## P63/mmc Ru2B3(10-11) on I-42m Cu2HgSiTe4(001)
r²SCAN+rVV10 results
shortest film–substrate distance: 2.02 Å
potential step due to the interface dipole: 0.35 eV

## Si (111) with a BiO2 (111) overlayer
r²SCAN+rVV10 results
shortest film–substrate distance: 1.64 Å

## Si (111)–Lu interface
r2SCAN meta-GGA results
γ_int: -1.78 J/m^2

## SiO2 (101) [I-42d] with a Ta2B (101) overlayer
r²SCAN+rVV10 results
remark: this method failed a lab check: work of separation
interfacial work of separation: 1.98 J/m^2

## P-3m1 CaMg2N2(10-11) on P42/mnm GeO2(100)
r²SCAN+rVV10 with HSE06 band edges results
VBO (CaMg2N2 relative to GeO2): 3.49 eV
CBO (CaMg2N2 relative to GeO2): 3.04 eV

## YTaO4 (010) on top of In2Ge2O7 (110)
r²SCAN+rVV10 with HSE06 band edges results
VBO (YTaO4 relative to In2Ge2O7): 0.05 eV
CBO (YTaO4 relative to In2Ge2O7): 1.81 eV

## ZrRh3 (110)/Pb2ZrTiO6 (110) [perovskite (100)] stack
r²SCAN+rVV10 with HSE06 band edges results
remark: this method failed a lab check: a barrier's change between two metals on one substrate
Φ_Bp: 2.31 eV

## tetragonal HfO2 (001) with a Ta (100) overlayer
r²SCAN+rVV10 results
shortest film–substrate distance: 2.01 Å
potential step due to the interface dipole: -0.27 eV

## monolayer WS2 on ZrTe2
r²SCAN+rVV10 with HSE06 band edges results
remark: this method failed a lab check: a barrier's change between two contacts, against spectra
Φ_Bn: 1.167 eV
Φ_Bp: 0.90 eV

## interface of In0.6875Ga0.3125As with In0.6875Al0.3125As on InP(001)
HSE06 + SOC results
CBO (In0.6875Al0.3125As relative to In0.6875Ga0.3125As): 0.374 eV
VBO (In0.6875Ga0.3125As relative to In0.6875Al0.3125As): 0.152 eV
theoretical band gap of In0.6875Ga0.3125As: 0.477 eV
theoretical band gap of In0.6875Al0.3125As: 1.003 eV

## YbPd (111)/SrMg2Sb2 (0001) stack
r²SCAN+rVV10 with HSE06 band edges results
remark: this method failed a lab check: a barrier's change between two metals on one substrate
Φ_Bn: 0.66 eV
Φ_Bp: 0.64 eV

## F-43m InAs(110) on F-43m CdSe(110)
r²SCAN+rVV10 with HSE06 band edges results
VBO (InAs relative to CdSe): 0.81 eV